First-principles data

With r²SCAN+rVV10, we obtain for rhombohedral TeO3(01-12) deposited on rhombohedral Al2O3(01-12) an ideal work of separation of 2.05 J/m^2, a smallest cross-interface atomic separation of 1.71 Å and an interface dipole Δ of 3.00 eV.

Calculations on trigonal MgO2H2(0001) deposited on tetragonal MgF2(101) with r²SCAN+rVV10 yield an ideal work of separation of 0.276 J/m^2, a smallest cross-interface atomic separation of 1.85 Å and an interface dipole Δ of -0.652 eV.

With r²SCAN+rVV10, we obtain for Im-3m Li(100) on Fm-3m ZrN(100) an ideal work of separation of 1.50 J/m^2, a smallest cross-interface atomic separation of 1.98 Å and a work function difference (film minus the substrate) of 0.903 eV.

Calculations on tetragonal IrO2(100) deposited on monoclinic Ga2O3(100) with r²SCAN+rVV10 (remark: this method failed a lab check: work of separation) yield an ideal work of separation of 1.56 J/m^2.

Calculations on cubic NaBr(100) deposited on trigonal CaMg2Sb2(0001) with r²SCAN+rVV10 yield an ideal work of separation of 0.410 J/m^2, a smallest cross-interface atomic separation of 2.75 Å and an interface dipole Δ of -0.912 eV.

Calculations on Pnma CuSbS2(001) on Pm-3m SrZrO3(100) with r²SCAN+rVV10 yield an ideal work of separation of 0.777 J/m^2, a smallest cross-interface atomic separation of 1.96 Å and an interface dipole Δ of 1.10 eV.

With r²SCAN+rVV10, we obtain for cubic ScF3(110) deposited on cubic InP(110) an ideal work of separation of 0.858 J/m^2, a smallest cross-interface atomic separation of 2.23 Å and an interface dipole Δ of 1.83 eV.

Calculations on orthorhombic NiB(010) deposited on tetragonal GeO2(100), lattice match 2 with r²SCAN+rVV10 (remark: this method failed a lab check: work of separation) yield an ideal work of separation of 0.782 J/m^2.

With r²SCAN+rVV10, we obtain for cubic ScNiSb(110) deposited on cubic YNiSb(110) an ideal work of separation of 3.20 J/m^2, a smallest cross-interface atomic separation of 2.59 Å and an interface dipole Δ of 0.459 eV.

Calculations on hexagonal WC(10-10) deposited on cubic Nb3Ge(110) with r²SCAN+rVV10 yield an ideal work of separation of 4.79 J/m^2, a smallest cross-interface atomic separation of 2.01 Å and a work function difference (film minus the substrate) of 1.74 eV.

Calculations on Fm-3m TiN(100) on P63/mmc Tm(0001), fit 2 with r²SCAN+rVV10 yield an ideal work of separation of 2.74 J/m^2, a smallest cross-interface atomic separation of 2.30 Å and a work function difference (film minus the substrate) of -0.509 eV.

With r²SCAN+rVV10, we obtain for cubic Ca(100) deposited on tetragonal HfH2(101) an ideal work of separation of 1.19 J/m^2, a smallest cross-interface atomic separation of 2.31 Å and a work function difference (film minus the substrate) of -0.946 eV.